Calculated properties

tetragonal N2 Sn1 Sr1 (space group I4̄2d, No. 122); DFT-r2SCAN (remark: elastically unstable); elastic constant C11: 229 GPa; elastic constant C12: 64.4 GPa; elastic constant C13: 70.3 GPa; elastic constant C33: 78.9 GPa; elastic constant C44: 53.1 GPa; elastic constant C66: -4.2 GPa
orthorhombic B4 Cr3 Mo3 (space group Amm2, No. 38); DFT-r2SCAN; elastic constant C11: 376 GPa; elastic constant C12: 161 GPa; elastic constant C13: 168 GPa; elastic constant C22: 535 GPa; elastic constant C23: 128 GPa; elastic constant C33: 460 GPa
trigonal ordered Cd₀.₂Zn₀.₈Se (space group P3m1, No. 156); DFT-r2SCAN; elastic constant C11: 94.7 GPa; elastic constant C12: 45.9 GPa; elastic constant C13: 37.3 GPa; elastic constant C33: 120 GPa; elastic constant C44: 20.6 GPa; elastic constant C14: 0.1 GPa
orthorhombic Ga1 Mn1 Sr2 Te5 (space group Cmc2₁, No. 36); r2SCAN+rVV10; elastic constant C44: 10.0 GPa; elastic constant C55: 20.9 GPa; elastic constant C66: 16.6 GPa
triclinic Au2 Ba13 (space group P1̄, No. 2); DFT-r2SCAN; elastic constant C44: 7.1 GPa; elastic constant C55: 5.3 GPa; elastic constant C66: 4.8 GPa; elastic constant C14: 1.5 GPa; elastic constant C15: -2.5 GPa; elastic constant C16: 2.4 GPa
orthorhombic O9 Rb1 S2 V1 (space group P2₁2₁2₁, No. 19); DFT-r2SCAN; elastic constant C44: 11.6 GPa; elastic constant C55: 26.7 GPa; elastic constant C66: 19.5 GPa
orthorhombic O3 Te1 (space group Pnma, No. 62); DFT-r2SCAN; elastic constant C44: 69.7 GPa; elastic constant C55: 246 GPa; elastic constant C66: 57.6 GPa
hexagonal NH₄In(C₂O₄)₂·2H₂O (space group P6₂22, No. 180); r2SCAN+rVV10; elastic constant C11: 59.9 GPa; elastic constant C12: 36.8 GPa; elastic constant C13: 40.6 GPa; elastic constant C33: 53.4 GPa; elastic constant C44: 10.6 GPa
CaLaPdCu (space group Amm2); DFT-r2SCAN; elastic constant C11: 83.2 GPa; elastic constant C12: 48.8 GPa; elastic constant C13: 44.1 GPa; elastic constant C22: 75.0 GPa; elastic constant C23: 35.4 GPa; elastic constant C33: 68.6 GPa
orthorhombic Cu1 In1 S1 Se1 (space group I2₁2₁2₁, No. 24); DFT-r2SCAN; elastic constant C11: 85.8 GPa; elastic constant C12: 57.5 GPa; elastic constant C13: 56.7 GPa; elastic constant C22: 87.2 GPa; elastic constant C23: 57.1 GPa; elastic constant C33: 87.9 GPa
orthorhombic Mn1 Rh2 Sr2 (space group Immm, No. 71); DFT-r2SCAN; elastic constant C11: 108 GPa; elastic constant C12: 60.9 GPa; elastic constant C13: 35.6 GPa; elastic constant C22: 94.2 GPa; elastic constant C23: 38.0 GPa; elastic constant C33: 96.6 GPa
tetragonal Ba2 Ga5 Sn3 (space group P4̄m2, No. 115); DFT-r2SCAN; elastic constant C11: 56.2 GPa; elastic constant C12: 56.5 GPa; elastic constant C13: 26.7 GPa; elastic constant C33: 78.2 GPa; elastic constant C44: 29.4 GPa; elastic constant C66: 20.3 GPa
monoclinic Ni1 O6 Pd2 Se1 (space group C2/c, No. 15); r2SCAN+U; elastic constant C46: -10.1 GPa
monoclinic Br1 Cd1 S2 Sb1 (space group C2/m, No. 12); DFT-r2SCAN; elastic constant C46: 4.4 GPa
tetragonal Fe2 La2 O7 Sr1 (space group I4mm, No. 107); r2SCAN+U; elastic constant C11: 276 GPa; elastic constant C12: 95.3 GPa; elastic constant C13: 111 GPa; elastic constant C33: 265 GPa; elastic constant C44: 82.2 GPa; elastic constant C66: 84.3 GPa
monoclinic RbH₂PO₄·H₂O (space group P2₁/c, No. 14); DFT-r2SCAN; elastic constant C44: 10.4 GPa; elastic constant C55: 13.7 GPa; elastic constant C66: 15.4 GPa; elastic constant C15: 1.7 GPa; elastic constant C25: 0.7 GPa; elastic constant C35: -8.0 GPa
Mn4SnH2Si4B2O18 (space group P-1); r2SCAN+U; elastic constant C11: 268 GPa; elastic constant C12: 75.5 GPa; elastic constant C13: 75.9 GPa; elastic constant C22: 175 GPa; elastic constant C23: 85.8 GPa; elastic constant C33: 171 GPa
triclinic C₄H₁₄N₂O₇S₂Zn (space group P1̄, No. 2); r2SCAN+rVV10; elastic constant C45: -0.9 GPa; elastic constant C46: -0.5 GPa; elastic constant C56: -0.7 GPa
cubic Co1 Cu1 Ir1 Ta1 (space group F4̄3m, No. 216); DFT-r2SCAN (remark: elastically unstable); elastic constant C11: 247 GPa; elastic constant C12: 227 GPa; elastic constant C44: 121 GPa
mawsonite Cu₆Fe₂SnS₈; DFT-r2SCAN; elastic constant C11: 129 GPa; elastic constant C12: 41.2 GPa; elastic constant C13: 59.8 GPa; elastic constant C33: 110 GPa; elastic constant C44: 39.7 GPa; elastic constant C66: 20.8 GPa
MnP-type RhAs; DFT-r2SCAN; elastic constant C11: 266 GPa; elastic constant C12: 141 GPa; elastic constant C13: 128 GPa; elastic constant C22: 247 GPa; elastic constant C23: 132 GPa; elastic constant C33: 236 GPa
triclinic Ca1 H6 O16 S4 (space group P1̄, No. 2); r2SCAN+rVV10; elastic constant C45: 2.8 GPa; elastic constant C46: 3.4 GPa; elastic constant C56: -4.1 GPa
monoclinic Mo1 O7 Se1 Zn2 (space group P2₁, No. 4); DFT-r2SCAN; elastic constant C11: 116 GPa; elastic constant C12: 35.5 GPa; elastic constant C13: 46.2 GPa; elastic constant C22: 52.5 GPa; elastic constant C23: 31.8 GPa; elastic constant C33: 66.3 GPa
rhombohedral Al1 H6 Li3 (space group R3̄, No. 148); DFT-r2SCAN; elastic constant C15: 11.1 GPa